Simulation summary

With SevenNet-l3i5 (machine-learned potential), we obtain for PdFe4Co4Ni in P4mm a mean atomic volume of 12.0 Å³/atom.

Calculations on Np<sub>2</sub>Rh<sub>2</sub>In in P4/mbm with rVV10 yield a formation enthalpy of -0.46 eV per atom.

Calculations on In<sub>4</sub>SnTe<sub>4</sub> in Pa-3 with BEEF-vdW yield a hole effective mass (harmonic mean over directions) of 0.199 m0.

With PET-OMat-S (machine-learned potential), we obtain for MnAl<sub>2</sub> in P4/mmm (on the lattice of MnGa2) an elastic constant C<sub>44</sub> of 61.43 GPa, a ν<sub>VRH</sub> of 0.222, a v<sub>L</sub> (polycrystal) of 6.998 km/s, a speed of sound (shear waves, polycrystal) of 4.185 km/s and a θ<sub>D</sub> from the mean sound velocity of 545.8 K.

With SevenNet-0 (machine-learned potential), we obtain for Ga<sub>5</sub>Al<sub>2</sub>P<sub>3</sub>Sb<sub>4</sub> in R3m a K<sub>0</sub> of 47 GPa.

With HLE17, we obtain for Ta<sub>2</sub>TiSi<sub>3</sub>C<sub>6</sub> in P3m1 (+2% biaxial strain in the (11-20) plane) (remark: doubtful: the average over energy may be far from the value at the Fermi level itself, and can even change the other way) a N(E) within ~0.4 eV of E<sub>F</sub> of 0.335 states/eV per atom.

Calculations on RhAgCu5Al in Pmm2 (+3.38% shear strain between [010] and [001]) with GGA-PBEsol yield a computed band gap E<sub>g</sub> of 0.00 eV.

With RPA@r²SCAN, we obtain for Cr<sub>3</sub>C<sub>2</sub> in P4/mbm (remark: doubtful: it includes the strain energy of another functional's geometry) a formation enthalpy of 0.16 eV per atom. In the lab, Cr3C2 (orthorhombic, Pnma) shows a formation enthalpy of -87.8 kJ/mol (298 K).

With vdW-DF, we obtain for LiScInAl in Pmmm (remark: doubtful: it includes the strain energy of another functional's geometry) a formation enthalpy of -0.33 eV per atom.

Calculations on BaLuCuFeO<sub>5</sub> in P4mm with PBEsol+SOC (remark: not the ground state) yield a computed band gap E<sub>g</sub> of 0.00 eV.

With HSE, we obtain for Y<sub>5</sub>CoHg<sub>4</sub> in P4/mmm a mean atomic volume of 24.7 Å³/atom.

Calculations on WTiSSe<sub>3</sub> in C2/m (at 0.5 GPa) with r²SCAN+D3(BJ) yield a mean atomic volume of 20.4 Å³/atom.